Simulation summary

Within r2SCAN+rVV10, W2Au3P5 (No. 11) is found to have a ΔH_f of -0.1 eV/atom.
InGe3N3 (No. 148) was studied in r²SCAN, where its ΔH_f equals 0.1 eV/atom.
Al9P (P4/mmm) was studied in r²SCAN, where its ΔH_f equals 0.1 eV/atom.
Within r²SCAN, Pr2Cd6O8(O2) (No. 12) is found to have a ΔH_f of -1.7 eV/atom.
TiMnSi2 (Pbam) (no spin) was studied in r²SCAN, where its ΔH_f equals -0.5 eV/atom.
Within r2SCAN+U, Ba2FeCrO5 (No. 164) is found to have a ΔH_f of -2.5 eV/atom.
LuMnC2 (No. 194) was studied in GGA-PBEsol, where its ΔH_f equals -0.3 eV/atom.
Mn2Co4Ga (No. 59) was studied in r²SCAN, where its ΔH_f equals -0.2 eV/atom.
ClF·HF (No. 4) was studied in rev-vdW-DF2, where its ΔH_f equals -1.0 eV/atom.
Cu2NiO3 (No. 5) was studied in r2SCAN+U, where its ΔH_f equals -0.9 eV/atom.
Nd2PdBi (No. 14) (spin-unpolarized) was studied in r²SCAN, where its ΔH_f equals -0.9 eV/atom.
CuIrO3 (P2/m) was studied in r²SCAN, where its ΔH_f equals -0.8 eV/atom.
Y3RuO7 (No. 20) was studied in r²SCAN, where its ΔH_f equals -3.0 eV/atom.
Within r²SCAN, rock-salt YN (Fm-3m) is found to have a ΔH_f of -2.0 eV/atom. As measured, it has a formation enthalpy of -299.2 kJ/mol (cubic, 298 K).
NiCr2ZrO6 (No. 146) was studied in r2SCAN+U, where its ΔH_f equals -2.5 eV/atom.
Within r2SCAN+rVV10, AgCuSbO4 (No. 13) is found to have a ΔH_f of -1.1 eV/atom.
Zr3PtB3 (P2/m) was studied in r²SCAN, where its ΔH_f equals -1.0 eV/atom.
Within r2SCANh, PbB4O7 (Pmn21) is found to have a ΔH_f of -2.4 eV/atom. Experimentally, it has a formation enthalpy of -683 kcal/mol (polycrystal, 298 K, solution calorimetry).
Sr3NiZn2Sb4 (No. 2) was studied in r²SCAN, where its ΔH_f equals -0.7 eV/atom.
Within r²SCAN, BaPdAl2O5 (No. 63) is found to have a ΔH_f of -2.6 eV/atom.
Within r2SCAN+U, ZnMn3O4 (No. 215) is found to have a ΔH_f of -1.9 eV/atom.
Within r2SCAN+rVV10, MgGeBi2 (No. 164) is found to have a ΔH_f of -0.1 eV/atom.
Within r²SCAN, TlPd2TiO5 (Pmmm) is found to have a ΔH_f of -1.5 eV/atom.
Within r²SCAN, Ca3Ag4Si3 (No. 63) is found to have a ΔH_f of -0.3 eV/atom.
Within r²SCAN, Mn4AlSnGe (P4mm) is found to have a ΔH_f of -0.1 eV/atom.
Within r²SCAN, MgHfAl (Pmmn) is found to have a ΔH_f of -0.2 eV/atom.
Within r2SCAN+rVV10, YMg2O2(PO4) (No. 15) is found to have a ΔH_f of -3.1 eV/atom.
Within r²SCAN, Pt2IrO6 (P21/c) is found to have a ΔH_f of -0.7 eV/atom.
Within r²SCAN, ReIr (No. 51) is found to have a ΔH_f of -0.3 eV/atom.
Within r²SCAN, Nb3Cr2In (No. 51) is found to have a ΔH_f of 0.0 eV/atom.
Sc4MoN4 (No. 129) was studied in r²SCAN, where its ΔH_f equals -1.9 eV/atom.
Ga2Sn2O5 (No. 5) was studied in r2SCAN+rVV10, where its ΔH_f equals -1.7 eV/atom.